First-principles data

Calculations on rhombohedral BaLa₂HfO₆ (No. 146) with r2SCAN+D3(BJ) yield a static dielectric constant of 19.
Calculations on tetragonal YScV₂O₈ (No. 82) with r2SCAN+D3(BJ)-ATM yield a lowest zone-centre optic mode frequency (negative when imaginary) of 161.9 1/cm, an average high-frequency dielectric constant of 5.073, a long-wavelength refractive index n∞ averaged over polarisation directions of 2.252 and a ne − no of -0.126.
Calculations on monoclinic K₃Sc₃Se₂STe₃ (No. 8) (uniaxial [100] strain of +0.8%) with r²SCAN yield a volume of 29 Å³ per atom.
With PBEsol, we obtain for tetragonal VMn₂ (No. 139) an average DOS within approximately ±0.2 eV of the Fermi level of 1.152 states/eV per atom, an average Fermi velocity of 3.139 10⁵ m/s, a Voigt–Reuss–Hill shear modulus of 122.0 GPa, a Young's modulus E in the Hill approximation of 318.9 GPa, a C11 of 486.8 GPa and a C12 of 172.2 GPa.
Calculations on cubic V₃Se (No. 223) (with the lattice vectors of Nb₃Se) with WC yield an average DOS within approximately ±0.2 eV of the Fermi level of 0.946 states/eV per atom.
With r²SCAN, we obtain for rhombohedral AgAuSn (No. 166) a ΔEf of 0.0 eV/atom.
Calculations on rhombohedral BaZnAsI (No. 166) with PBEsol+D3(BJ) yield a ΔEf of -1.2 eV/atom.
Calculations on RuAuZn2 (Fm-3m) with r²SCAN yield an electron-phonon coupling constant λ of 0.102 and an electronic MFP λe (T = 300 K) of 25.61 nm.
As measured, AgInTe2 (I-42d) has a bulk modulus of 29.6 GPa (chalcopyrite). Calculations on chalcopyrite AgInTe₂ with PET-OMAD-S (machine-learned potential) yield a compression modulus of 40 GPa.
With PBEsol, we obtain for tetragonal RhIrCu₄ (No. 123) a basal-plane ρλ of 5.658 10⁻¹⁶ Ω m², a ρλ product along [001] of 15.47 10⁻¹⁶ Ω m², a Poisson's ratio (Hill) of 0.358, a polycrystalline longitudinal sound velocity of 4.935 km/s, a transverse sound velocity vt of the polycrystalline aggregate of 2.321 km/s and a Debye temperature from elastic constants of 337.1 K.
With HSE06, we obtain for tetragonal Ga₃NAs₂ (No. 119) a volume of 18 Å³ per atom.
Calculations on tetragonal FeRhNi (No. 107) with PBEsol+SOC yield an average DOS within approximately ±0.2 eV of the Fermi level of 1.373 states/eV per atom, a maximum spin magnetic moment on a single atom of 2.502 Bohr magnetons and a maximum absolute m_orb over all atomic sites of 0.054 Bohr magnetons.
With HSE06, we obtain for tetragonal Ca₂AuCu (No. 123) an average DOS within approximately ±0.2 eV of the Fermi level of 0.695 states/eV per atom and an average Fermi velocity of 5.910 10⁵ m/s.
With HISS, we obtain for rhombohedral InGa₃P₃Bi (No. 160) an average DOS within approximately ±0.2 eV of the Fermi level of 0.020 states/eV per atom.
Calculations on orthorhombic Sr₂PdO₄ (No. 65) with PBEsol yield a ΔEf of -1.9 eV/atom.
With AM05, we obtain for tetragonal HfPd₆Cd (No. 123) an average DOS within approximately ±0.2 eV of the Fermi level of 0.740 states/eV per atom.
Calculations on cubic PdGaSn (No. 216) (with the lattice vectors of PdAlSn) with HSE03 (remark: without LO-TO splitting) yield a highest phonon wavenumber at q = 0 (without LO–TO splitting) of 172 1/cm.
With r²SCAN, we obtain for hexagonal Mg₄IrPdIn₂ (No. 187) (with the lattice vectors of Mg₄IrNiIn₂) an average nearest-neighbor distance of 2.690 Å and an average Pd-site bond length (11 nearest neighbors) of 2.874 Å.
With r2SCAN+D3(BJ), we obtain for NbSnPtS6 (P3m1) a volume of 20 Å³ per atom.
With HISS, we obtain for Pt2Co3 (R-3m) a volume of 14 Å³ per atom.
Calculations on tetragonal Sc₄ZrO₄ (No. 87) with WC (remark: doubtful: it includes the strain energy of another functional's geometry) yield a ΔEf of -2.7 eV/atom.
Calculations on tetragonal BaPbF₂Br₂ (No. 99) with MS1 (remark: doubtful) yield a hole eff. mass (directional harmonic avg.) of 2.153 m₀.
With PBEsol+U, we obtain for tetragonal AgNi₂AlO₄ (No. 121) (biaxial ε∥ = +1.2%, (110) plane) a maximum spin magnetic moment on a single atom of 1.637 Bohr magnetons.
Calculations on orthorhombic Cl₃F (No. 36) with PBEsol+D3 yield a volume of 21 Å³ per atom.